We ran r²SCAN on the (100) facet of NaHfO(AsO4) (C2/c, monoclinic) and found that its ionization energy is 7.34 eV.

We ran r²SCAN on Ta4Co6Rh5Ir (I-4m2, tetragonal) and found that its largest atomic moment is 1.43 μB, its magnetisation is 0.33 T, its size of the spin polarisation at Fermi level is 37 % and its lead of parallel spins over the best other order is 9 meV per magnetic atom.

We ran r2SCAN+rVV10 on In8Bi(211) (I4/mmm, tetragonal) and found that its surface energy is 0.53 J/m².

When NiTcSi14N32 (P-1, triclinic) is calculated with r²SCAN, the shear modulus is 329 GPa and the Young's modulus is 746 GPa.

We ran r2SCAN+rVV10 on ordered Hg0.375Cd0.625P2 (P1, triclinic) and found that its formation energy is -0.09 eV per atom.

We ran r²SCAN on Ta2MnCo3(10-17) (R-3m, rhombohedral) and found that its work function is 4.20 eV.

When Na15AuMo8O32 (C2/m, monoclinic) is calculated with r²SCAN, the volume is 13.5 Å³ per atom.

We ran r²SCAN on Na3BiO4 (P2/c, monoclinic) and found that its bulk modulus is 69 GPa.

When NaSiB (P6_3/mmc, hexagonal) is calculated with r²SCAN, the magnetic moment is 0.00 μB per atom.

When B20 RuSi (anion: Si) is calculated with r²SCAN, the energy of hydrolysis to SiH4 is -0.44 eV per H₂O.

When PdPt5 (P-3m1, trigonal) is calculated with r²SCAN, the formation energy is 0.00 eV per atom.

When Dy5Co(BO3)6 (P-3, trigonal) is calculated with HSE (remark: 4f levels left out), the calculated least direct gap is 4.22 eV.